According to LAK on r2SCAN geometries, an O atom (bonded to 3 Ga; 3.83 Å from the defect) at an O vacancy with two H 2.7 and 4.2 Å away (charge +2; as one H on metal and a hydroxyl; the missing O was bonded to 3 Ga; the metals nearest to the vacant site are Ga at 2.0 Å, Ga at 2.1 Å, Ga at 2.4 Å, Ga at 2.8 Å and Ga at 3.4 Å) in amorphous oxide of Ga and Zn in the atomic ratio 5:1 (remark: such values missed their lab check; a learned potential made the glass) has a quadrupole coupling C_Q of ¹⁷O of 5.38 MHz.

According to r²SCAN, an H atom (of a hydroxyl; nearest O at 1.008 and 1.56 Å; its O has Ga at 1.83 Å (which has 4 O), Zn at 2.01 Å (5 O)) at interstitial H (charge +1; as a hydroxyl; nearest metals Ga at 2.3 Å, Ga at 2.4 Å, Zn at 2.5 Å, Zn at 2.6 Å and Ga at 3.1 Å) in amorphous indium gallium zinc oxide with an atomic ratio of In:Ga:Zn = 1:4:1 (remark: such values missed their lab check, which had only other elements; a learned potential made the glass) has a quadrupole coupling C_Q of ²H of 0.168 MHz and a field-gradient asymmetry η of 0.18.

According to r2SCAN on r2SCAN+rVV10 geometries, intact adsorbed AsH3 on fluorinated (001) surface of monoclinic HfO2 with a bridging F coverage of 7.6 nm⁻² (adsorbed at an areal density of 0.95/nm²) (remark: one of several forms of this termination; the surface is metastable, as it has a lower form) has a shift of the vacuum level by the adsorbate (relative to the adsorbate-free surface) of -0.64 eV.

At the PBEsol level, BaTiO3 (perovskite, 8 f.u. cell, 1 Zn in place of Ba) (monodomain P4mm crystal, stress-free lattice, a ≤ b ≤ c in the pseudocubic frame, fixed-strain values at 0 K) (remark: the same calculation in r2SCAN+rVV10 missed its lab check; the cell is polar, so this may be a frozen ferroelectric's response) shows a permittivity between fields of ±1 MV/cm (along b) of 118, a polarization induced by 1 MV/cm (along b) of 10.35 μC/cm² and an energy density stored at 1 MV/cm (along b) of 4.43 J/cm³.

According to r²SCAN, palladium diffusion by exchange with a vacancy in cubic columbium carbide (NbC) (No. 225) (at a C lattice site with a paired C vacancy, rich limits bounded by the pure elements or by spontaneously forming vacancies, no competing compounds included) (remark: this method missed its lab check; diffusion in real samples may be far faster) has an activation energy of diffusion with equilibrium vacancies (Nb-rich) of 3.08 eV and an activation energy of diffusion with equilibrium vacancies (C-rich) of 3.15 eV.

According to RPBE//r2SCAN+rVV10, the etch step (*Ge)(*Si)Ge(OH)2 + H2O(g) → (*Si)Ge(OH)3 + *GeH (H2O breaking the Ge-Ge back bond; once the site has reacted with 1 H2O) on Si0.5Ge0.5(100)-(2×1), with one H on each dimer atom (at the Ge that starts bonded to O at 1.79, O at 1.80, Si at 2.40 and Ge at 2.44 Å, whose 2.44 Å bond breaks, 1.22 nm² cell) (remark: r2SCAN+rVV10 missed its lab check on barriers; one random arrangement of the alloy) has an activation barrier (from the adsorbed state) of 1.74 eV, a transition-state energy (relative to the separated reactants) of 1.55 eV and a reverse barrier of 0.77 eV.

According to r²SCAN, perfect-crystal IrAl (CsCl structure type) ((112) planes pulled apart along their normal at 0 K, in-plane lattice constrained, no shear, smallest repeat cell with slip ruled out, positive for tension) has a normal stress (at 0% strain) of 0.1 GPa, a normal stress (at 3% strain) of 11.2 GPa, a normal stress (at 6% strain) of 18.9 GPa, a normal stress (at 9% strain) of 24.9 GPa, a normal stress (at 12% strain) of 29.0 GPa and a normal stress (at 15% strain) of 31.6 GPa.

At the r²SCAN level, an O atom (bonded to 3 Ga at 1.79 to 1.99 Å) (the lower in coupling of 2 such) in non-crystalline Ga2O3 (melt-quench model no. 6, without defects) (remark: such values missed their lab check; a learned potential made the glass) shows a quadrupole coupling C_Q of ¹⁷O of 4.87 MHz and a field-gradient asymmetry η of 0.45.